{"formula": "In3P2As", "sg": "No. 119", "case": "neutral vacant In site (next to 4 P), 30-atom cell", "xc": "PBEsol", "average nearest-neighbor outward relaxation at the defect site [Å]": -0.226, "greatest distance moved by any host atom [Å]": 0.226}
{"formula": "TeSeO6", "sg": "C2", "xc": "PBE+D3(BJ)", "orientationally averaged electronic relative permittivity εr,∞": 3.915, "mean long-wavelength refractive index": 1.979}
{"formula": "Ag", "case": "(001) slab, about 12 Å thick, with Au for the outermost Ag", "xc": "r2SCAN", "work function φ [eV]": 5.01}
{"formula": "TaMoSe2Te2", "sg": "No. 1", "xc": "PBE+D3(BJ)", "remark": "doubtful", "density of electronic states g(E) within roughly 0.4 eV on either side of the Fermi level [states/eV per atom]": 0.520}